DFT results

Formula; System; Theory; Remark; Initial-state O 1s core-level binding energy shift relative to the O average in the defect-free film [eV]; Initial-state oxygen 1s core-electron binding energy minus that of the same atom without the defect [eV]
InGaZnO₄ (amorphous, quench rate = 270 K/ps); "O atom (bonded to 2 Ga and 1 Zn; 3.53 Å from the defect) at interstitial H (charge -1; as a hydroxyl; nearest metals In at 2.7 Å, In at 2.8 Å, Ga at 3.2 Å, In at 3.5 Å and Zn at 3.5 Å)"; r²SCAN; "not checked against measurements; a learned potential made the glass; it may ionize in a larger cell; metals trap two of the electrons, and in HSE06 such forms are almost never as stable as charge +1; without the cell's charged background, about 0.2 eV higher per unit of positive charge; with the core hole its sign may differ"; -0.13; -0.08